DFT results

Crystal & Symmetry & System & Method & Result \\
\hline
AsSe2 & P21 & temperature: 600, carriers: holes, doping: 19 & phonons at Γ and the response to a field (r2SCAN+rVV10) & relative permittivity ε$_r$ (static, AMSET input) 14.2; effective polar optical phonon energy 16 meV \\
Ba$_4$OF$_6$ & P4$_2$/nmc & - & Boltzmann equation in r2SCAN & proportion of κ$_L$ due to wave-like phonon tunnelling at room temperature (Boltzmann equation, r2SCAN) 7.50 %; maximum-to-minimum directional phonon thermal conductivity ratio at room temperature from the r²SCAN functional 1.16; smallest principal value of the lattice thermal conductivity tensor at room temperature calculated with the r²SCAN functional 3.71 W m⁻¹ K⁻¹; r2SCAN average phonon linewidth-to-frequency ratio at room temperature 3.2 %; r2SCAN BTE lattice thermal conductivity at room temperature, averaged over x, y and z 4.11 W m⁻¹ K⁻¹ \\
Nb3Mo3AlSn & Pmm2 & - & r2SCAN+rVV10 & magnetization M 0.0 μB per atom \\
CuNb$_2$CS$_2$ & P3m1 & - & r²SCAN & shear modulus 77 GPa; E 199 GPa \\
HoCrO4 & I41/amd & - & r2SCAN+U & degree of cancellation of the positive thermal expansivity contribution by negative-γ phonon modes at room temperature (Hubbard-corrected r2SCAN) 23 %; average linear thermal expansivity at room temperature from a full QHA calculation with r2SCAN+U 3.8 ppm/°C \\
HgGa$_2$Se$_3$ & Pmma & - & G0W0 with spin-orbit coupling & computed electronic band gap 1.0 eV \\
NiV$_2$S$_4$ & C2/m & - & r²SCAN & cell volume per atom 16 Å^3/atom \\
sodium zinc orthosilicate (Na$_2$ZnSiO$_4$) & Pc & - & r2SCANh & magnetization M 0.0 μB per atom \\